DFT results

bixbyite In2O3 [Ia-3], neutral In vacancy (site 1 of 2), 40-atom cell; GGA-PBE; mean outward shift of the defect site's first shell of neighbours 0.174 Å; largest shift of a host atom 0.245 Å
silicon dioxide, (001) slab, ~9 Å thick, outermost O replaced by Se; GGA-PBE; electron affinity 4.04 eV
(100) Ga1 Mg1 N1 surface [P4/nmm], 7.9 Å slab; GGA-PBE; work function 3.65 eV
ordered Li$_3$OCl$_{0.5}$Br$_{0.5}$ [P4/mmm], neutral missing Br atom, 40-atom cell, chemical potentials of the pure elements; r²SCAN; formation energy 4.30 eV
Ni1 Zn1 [C2/m]; GGA-PBE; density of states within about 0.4 eV of the Fermi level 0.383 states/eV per atom; Drude plasma energy (mean over directions) 6.157 eV; resistivity times mean free path, ρλ (mean over directions) 10.05 10⁻¹⁶ Ω m²
N8 Si3 Ti3 [P$\bar{6}$], Ti-site Sb, 1 of 6 replaced; r²SCAN (remark: doubtful); net spin moment of the cell 0.002 μB; largest spin moment on one atom 0.000 μB
(001) Bi2 In2 Ni3 surface [C2/m], 5.1 Å slab; LDA; work function 4.36 eV
(100) ordered Sn$_{0.5}$Si$_{0.5}$ surface [I$\bar{4}$m2], 13.4 Å slab; GGA-PBE; surface energy 0.60 J/m²
Co2 Pd1 [P$\bar{3}$m1], Co-site Zn, 12.5% Zn-doped; GGA-PBE; density of states within about 0.4 eV of the Fermi level 1.155 states/eV per atom; spin polarisation near the Fermi level -66.64 %; net spin moment of the cell 12.92 μB; largest spin moment on one atom 1.783 μB
Pb1 Se5 Sn4 [I4/mmm], Se-site Cl (next to 4 Pb and 2 Sn), 10% Cl-doped; r²SCAN; lattice constant a 4.299 Å; lattice constant c 30.32 Å; mean distance from the doped site to its 6 nearest neighbours 3.111 Å; change in volume per atom 1.203 %
Ti2TaNbAl12 [Pmmm], neutral Al vacancy (site 6 of 6), 32-atom cell; GGA-PBEsol; density of states within about 0.4 eV of the Fermi level 0.461 states/eV per atom
(110) Ba2 Te3 surface [I4$_1$md], 7.0 Å slab; HSE06; computed band gap 1.38 eV